We ran r2SCAN+D3(BJ) on an isolated sheet of InGa3Se4 in Cm, No. 8 (1-layer-thick film) and found that its mean electron mass is 0.18 m_e.
When an isolated sheet of o-SiP (1-layer-thick film) is calculated with LAK (remark: doubtful), the mean electron mass is 0.27 m_e.